Computed values

Pd2Ag13 [P-1] by r²SCAN -> Pd 4d partial density of states at the Fermi level per eV per Pd atom 0.26, Ag 4d partial density of states at the Fermi level per eV per Ag atom 0.037
Ca3Ni8Au [R3m] by r²SCAN -> Ca 3d partial density of states at the Fermi level per eV per Ca atom 0.18, Ni 3d partial density of states at the Fermi level per eV per Ni atom 0.83, Au 5d partial density of states at the Fermi level per eV per Au atom 0.067
TiRhGe [Pnma] by r²SCAN -> Ti 3d partial density of states at the Fermi level per eV per Ti atom 1.36, Rh 4d partial density of states at the Fermi level per eV per Rh atom 0.66, Ge 4s partial density of states at the Fermi level per eV per Ge atom 0.011, Ge 4p partial density of states at the Fermi level per eV per Ge atom 0.25
TiPdAgIn [F-43m] by r²SCAN -> Ti 3d partial density of states at the Fermi level per eV per Ti atom 1.37, Pd 4d partial density of states at the Fermi level per eV per Pd atom 0.18, Ag 4d partial density of states at the Fermi level per eV per Ag atom 0.086, In 5s partial density of states at the Fermi level per eV per In atom 0.015, In 5p partial density of states at the Fermi level per eV per In atom 0.24
CaAuIn4 [Cmcm] by r²SCAN -> Ca 3d partial density of states at the Fermi level per eV per Ca atom 0.23, Au 5d partial density of states at the Fermi level per eV per Au atom 0.050, In 5s partial density of states at the Fermi level per eV per In atom 0.072, In 5p partial density of states at the Fermi level per eV per In atom 0.21
PtCu2Au [Cmmm] by r²SCAN -> Pt 5d partial density of states at the Fermi level per eV per Pt atom 0.32, Cu 3d partial density of states at the Fermi level per eV per Cu atom 0.15, Au 5d partial density of states at the Fermi level per eV per Au atom 0.044
Y2ScCBi [P4/mmm] by r²SCAN -> Y 4d partial density of states at the Fermi level per eV per Y atom 0.72, Sc 3d partial density of states at the Fermi level per eV per Sc atom 1.14, C 2p partial density of states at the Fermi level per eV per C atom 0.095, Bi 6s partial density of states at the Fermi level per eV per Bi atom 0.035, Bi 6p partial density of states at the Fermi level per eV per Bi atom 0.081
LaCoRu [Imma] by r²SCAN -> La 5d partial density of states at the Fermi level per eV per La atom 0.32, La 4f partial density of states at the Fermi level per eV per La atom 0.060, Co 3d partial density of states at the Fermi level per eV per Co atom 0.76, Ru 4d partial density of states at the Fermi level per eV per Ru atom 0.50
Pd3PtGa [Pnma] by r²SCAN -> Pd 4d partial density of states at the Fermi level per eV per Pd atom 0.80, Pt 5d partial density of states at the Fermi level per eV per Pt atom 0.84, Ga 4s partial density of states at the Fermi level per eV per Ga atom 0.12, Ga 4p partial density of states at the Fermi level per eV per Ga atom 0.19
Ag3F2 [I4/mmm] by r²SCAN -> Ag 4d partial density of states at the Fermi level per eV per Ag atom 0.023, F 2p partial density of states at the Fermi level per eV per F atom 0.033
Y6Co2Te [Immm] by r²SCAN -> Y 4d partial density of states at the Fermi level per eV per Y atom 0.52, Co 3d partial density of states at the Fermi level per eV per Co atom 0.37, Te 5s partial density of states at the Fermi level per eV per Te atom 0.027, Te 5p partial density of states at the Fermi level per eV per Te atom 0.069
Sc6AgAl5 [Cmmm] by r²SCAN -> Sc 3d partial density of states at the Fermi level per eV per Sc atom 0.76, Ag 4d partial density of states at the Fermi level per eV per Ag atom 0.15, Al 3p partial density of states at the Fermi level per eV per Al atom 0.20
BaPd12B6 [R-3m] by r²SCAN -> Ba 5d partial density of states at the Fermi level per eV per Ba atom 0.20, Pd 4d partial density of states at the Fermi level per eV per Pd atom 0.24, B 2p partial density of states at the Fermi level per eV per B atom 0.39
CaFe2Al2B [P4/mmm] by r²SCAN -> Ca 3d partial density of states at the Fermi level per eV per Ca atom 0.40, Fe 3d partial density of states at the Fermi level per eV per Fe atom 0.68, Al 3p partial density of states at the Fermi level per eV per Al atom 0.28, B 2p partial density of states at the Fermi level per eV per B atom 0.13
Ca2RuPtN [P4/mmm] by r²SCAN -> Ca 3d partial density of states at the Fermi level per eV per Ca atom 0.18, Ru 4d partial density of states at the Fermi level per eV per Ru atom 0.79, Pt 5d partial density of states at the Fermi level per eV per Pt atom 0.25, N 2p partial density of states at the Fermi level per eV per N atom 0.20
Ca12Cu6Al [Im-3] by r²SCAN -> Ca 3d partial density of states at the Fermi level per eV per Ca atom 0.60, Cu 3d partial density of states at the Fermi level per eV per Cu atom 0.049, Al 3p partial density of states at the Fermi level per eV per Al atom 1.21